DFT results

[r²SCAN molecular dynamics] α-quartz SiO2(0001) with 9.7 geminal silanols per nm² after addition of 1.4 HF per nm², recoil ejection of H2O from the surface, kick along the outward normal to the group H2O as a whole, which has no covalent bonds to the surface and whose H is outermost, 1.44 nm² cell at 0 K, one trajectory after a recoil of 0.7655 eV (remark: may be off, as the trajectory didn't conserve energy well): Δz of H2O at 19.3 fs = 0.54 angstrom, Δz of H2O at 38.8 fs = 1.02 angstrom, Δz of H2O at 62.8 fs = 1.52 angstrom, Δz of H2O at 91.3 fs = 2.02 angstrom